Simulation summary

Within rev-vdW-DF2, an ordered monolayer of the amine C6H7N (R-NH2 → RNH2*, R = phenyl) on bare Co(0001) substrate (surface density 3.17 molecules per nm², 1 in each cell) (remark: not checked against measurements; uncertain by about 0.2 μB) is found to have a change in the ferromagnetic slab's spin moment on coating of -0.3 μB per molecule.